r²SCAN gives the P21/c monoclinic phase of HfO₂ with La dopants on 6.25% of cation sites and Mo co-dopants on 3.12% (zero stress, one Hf₂₉La₂MoO₆₄ special quasirandom structure (SQS)) (remark: not checked against measurements) a shortest pseudocubic lattice parameter of 5.154 angstrom, a pseudocubic lattice parameter b_pc, with a_pc ≤ b_pc ≤ c_pc of 5.208 angstrom and a pseudocubic long-axis length of 5.342 angstrom.
r2SCAN+rVV10//rev-vdW-DF2 gives SiCl₃CH₃* → CH₃* + SiCl₃* on TiSi₂(021) (C49, Si-term., a < c < b) (remark: not checked against measurements) a reaction energy relative to isolated adsorbed species, without coadsorbate interactions of -0.84 eV.
rev-vdW-DF2//r2SCAN+rVV10 gives the reaction O-H* + Hf(NMe2)4 → O-Hf(NMe2)3* + HNMe2 (first ligand exchange) on hydroxylated anatase TiO₂(001) (4.7 terminal OH nm⁻²) (lateral cell area of 1.28 nm²) (remark: r2SCAN+rVV10 missed its lab check on barriers; no saddle was found) an E_a,overall incl. desorption (largest energy increase from any state to a later one) of 0.47 eV.
scalar-relativistic r2SCAN predicts that an isolated pair of neutral Sn and Ta atoms (lowest electronic state found, spin-unrestricted) has a net number of unpaired spins at a separation of 1.6 Å of 3 and a net number of unpaired spins at a separation of 2.4 Å of 3.
PBEsol predicts that P21/c monoclinic HfO₂ with 12.5% Al and 6.25% Si cation-site substitution and 3.12% compensating O-site vacancies (zero stress, one Hf₂₆Al₄Si₂O₆₂ special quasirandom structure (SQS)) (remark: not checked against measurements) has an average high-frequency dielectric constant ε_∞ of 4.61.
LDA gives HfO₂ in the monoclinic P21/c phase, Ta substituting on 6.25% of cation sites and N on 3.12% of anion sites (zero stress, one Hf₃₀Ta₂O₆₂N₂ special quasirandom structure (SQS)) (remark: not checked against measurements) a shortest pseudocubic lattice parameter of 5.043 angstrom, a pseudocubic lattice parameter b_pc, with a_pc ≤ b_pc ≤ c_pc of 5.129 angstrom and a pseudocubic long-axis length of 5.219 angstrom.
DD-RSH-CAM predicts that P replacing Se in sphalerite SeZn has a r_min(P–Zn), charge state q = +1 of 2.40 angstrom, a displacement of P from the lattice site in charge state +1 of 0.08 angstrom, a r_min(P–Zn), charge state q = 0 of 2.34 angstrom, a displacement of P from the lattice site in charge state 0 of 0.08 angstrom, a r_min(P–Zn), charge state q = -1 of 2.30 angstrom and a displacement of P from the lattice site in charge state -1 of 0.01 angstrom.
HSE06 gives tetragonal Ba₅Pb₃ in I4/mcm (crystal structure from r2SCAN) (remark: the structure isn't fully relaxed; its Fermi surface is small, so slight doping could change this greatly) a ballistic-limit conductance per cross-sectional area, current crossing the (001) plane of 0.0200 ×10¹⁵ S/m², a ballistic-limit conductance per cross-sectional area, current crossing the (100) plane of 0.0374 ×10¹⁵ S/m², a ballistic-limit conductance per cross-sectional area, current crossing the (110) plane of 0.0390 ×10¹⁵ S/m², a ballistic-limit conductance per cross-sectional area, current crossing the (101) plane of 0.0359 ×10¹⁵ S/m² and a ballistic-limit conductance per cross-sectional area, current crossing the (111) plane of 0.0379 ×10¹⁵ S/m².
harmonic transition-state theory on rev-vdW-DF2 gives the elementary step CH₃CH₂OH* + * → CH₂CH₂OH* + H* on Co(0001) (remark: this method missed its lab check on barriers) a log10(k_f/s⁻¹) at 200 °C of 4.5, a log10(k_f/s⁻¹) at 300 °C of 5.7, a log10(k_f/s⁻¹) at 400 °C of 6.6, a log10 k_b (s⁻¹ per site, unit coverages) at 300 °C of 6.8 and a log10 of the probability of reaction per surface impingement from the gas at 300 °C of -5.3.
r2SCAN-D4//ωB97X-D3(BJ) gives the gas-phase dissociation ZnEt(SH) → ZnEt + SH (remark: not checked against measurements) a bond dissociation energy (BDE) at 0 K of 3.58 eV.
transition-state theory on optB88-vdW//r2SCAN+rVV10 predicts that the reaction [C4H9S]* + MoO2Cl2 → Cl* + [C4H9S]MoO2Cl at a full inhibitor layer of butanethiol (bound by BuSH + OH* → C4H9S* + H2O; 3.0 per nm²), less one molecule per cell, on hydroxylated m-ZrO₂(-111) with 4.5 bridging OH/nm² (cell footprint 1.33 nm², gas pressure set to 10 Pa) (remark: not checked against measurements; no saddle was found; the products lie above the transition state; with estimated vibrations) has a log10 of the reaction probability per impingement at T = 400 °C of -0.4.
rev-vdW-DF2 gives an ordered monolayer of the amine C8H19N (R-NH2 → RNH2*, R = octyl) on (001) face of bare monoclinic HfO₂ (remark: not checked against measurements; a small difference, which magnifies errors; at one density or more, includes a rearrangement of the surface) an energy change per molecule added on taking the packing density from 2.53 to 3.79 per nm² (negative if energy is released) of -1.8 eV.